At the r²SCAN level, Ac3Au2Si2 (space group Immm) shows a magnetic moment of 0.0 μB per atom. At the r²SCAN level, YBi2TcO8 (space group C2/m) shows a magnetic moment of 0.0 μB per atom. At the r²SCAN level, Ba3W2O9 (space group P6_3/mmc) shows a magnetic moment of 0.0 μB per atom. At the r²SCAN+rVV10 level, GdOCl (gadolinium oxide chloride) (space group Pmmn) shows a magnetic moment of 0.0 μB per atom. At the r²SCAN level, MgCu2-type BaRh2 (remark: the magnetic order is undecided) shows a magnetic moment of 0.2 μB per atom. At the r²SCAN level, BaOs2B2 (space group I4/mmm) shows a magnetic moment of 0.0 μB per atom. According to r²SCAN, DyCu2Si2 (space group I4/mmm) (remark: 4f moments left out) has a magnetic moment of 0.0 μB per atom. According to r²SCAN, W2As3 (space group C2/m) has a magnetic moment of 0.0 μB per atom. According to r²SCAN, Nb4FeP (space group P4/mcc) has a magnetic moment of 0.2 μB per atom. According to r²SCAN, Na3VO4 (trisodium orthovanadate) (space group I-43m) has a magnetic moment of 0.0 μB per atom. At the r²SCAN+rVV10 level, Ba2Ru3ZnP4 (space group P4_2/mcm) shows a magnetic moment of 0.0 μB per atom. According to r²SCAN, SmSF (space group Amm2) (remark: 4f moments left out) has a magnetic moment of 0.0 μB per atom. According to r²SCAN, Pb2CdUO6 (space group P2_1/c) has a magnetic moment of 0.0 μB per atom. According to r²SCAN, BaZn2Si2O7 (space group Cmcm) has a magnetic moment of 0.0 μB per atom. At the PBE level, Th5Sn3 (space group I4/mcm) shows a magnetic moment of 0.0 μB per atom. According to r²SCAN+rVV10, ordered Cs0.5Rb0.5S (space group Pmmn) has a magnetic moment of 0.0 μB per atom.